First-principles data

CsRb$_2$Ga$_9$ (No. 119) / rSCAN (remark: doubtful: it includes the strain energy of another functional's geometry) / formation energy referenced to the I$\bar{4}$m2 phases of RbGa$_3$ and CsGa$_3$: 3.446 meV per atom